Relaxed structures from a DFT study of the gas-phase ligand exchange PtH(CH3)(cod) + SiH4 → PtH2(cod) + SiH3CH3; cod: 1,5-cyclooctadiene

They can include metastable forms and fragments. Learned potentials proposed many of the starting structures.

An intermediate (9 C, 20 H, 1 Pt and 1 Si atoms, singlet), relaxed in ωB97X-D3(BJ):
31
pbc="F F F"
Pt -0.718 -0.277 -0.857
C -0.46 -2.395 -0.508
H -0.818 -2.968 -1.375
H 0.589 -2.682 -0.338
H -1.043 -2.739 0.363
C 1.699 -0.225 -0.681
H 1.953 -1.054 -1.347
C 1.306 0.952 -1.262
H 1.294 0.998 -2.355
C 1.125 2.274 -0.547
H 2.111 2.762 -0.435
H 0.529 2.923 -1.205
C 0.432 2.187 0.827
H -0.025 3.164 1.044
H 1.175 2.026 1.622
C -0.648 1.12 0.954
H -1.675 1.483 1.034
C -0.408 -0.175 1.391
H -1.261 -0.728 1.794
C 0.949 -0.745 1.743
H 0.848 -1.838 1.772
H 1.213 -0.436 2.771
C 2.093 -0.367 0.781
H 2.875 -1.138 0.852
H 2.572 0.569 1.105
H -0.891 -0.729 -2.343
Si -2.983 -0.703 -0.867
H -3.534 -0.313 0.469
H -3.308 -2.142 -1.065
H -1.23 1.138 -1.453
H -3.759 0.058 -1.883
